| formula | symmetry | theory | intrinsic resistivity at 300 K [μΩ cm] |
|---|---|---|---|
| SrMgTiPt2 | I-4m2 | DFT (PBEsol) | 55 |
| Au3 Sr1 Zn2 | P6/mmm, no. 191 | DFT (PBEsol) | 14 |